compound  system  method  remark  result
amorphous HfO2 with a surface OH density of 6.7 nm⁻²  N atom (in C6H19AlN3; bonded to 2 C and Al, and to Hf of the surface) of reacted Al(NMe2)3 (turned into C6H19AlN3 (with H from the slab, on Hf and O)), θ = 0.84 nm⁻²  r2SCAN+rVV10  one small patch, and a learned potential made the glass; other products may be lower  distance from N to its nearest bonded C neighbour 1.46 Å; d_max(N–C) 1.47 Å; internuclear distance of the nitrogen-aluminum bond 1.88 Å; nitrogen–hafnium bond distance to the surface 2.52 Å; height h above the top non-H atom of the adsorbate-free slab 0.9 Å
indium phosphide (InP)  antimony substituting for indium (Sb_In), energetically preferred configuration in each charge state  HSE06  -  donor level (+/0) above Ev 1.16 eV; linear pressure coefficient of ε(+1/0) − E_VBM 24 meV/GPa; pressure coefficient of EC − ε(+1/0) 65 meV/GPa